DFT results

## Rb2BaNpTe4 (P2/m)
r2SCAN+rVV10 results
effective mass of electrons: 5.60 m₀

## Np2PON (P3m1)
r2SCAN shifted to the HSE06 gap results
computed absorption onset energy minus bandgap: 0.21 eV
E_onset (direct absorption, α = 10/μm): 1.81 eV
direct optical absorption coefficient α at λ = 589 nm: 34 per μm
ideal solar cell efficiency for a 0.5 μm thick absorber with direct absorption only: 26.2 %